- monoclinic In2Ga2PSbAsN (Pm, no. 6): HSE energy relative to the composition-weighted average of In2Ga2PSbAs2 and In2Ga2PSbN2 in their Pm forms 44.58 meV atom⁻¹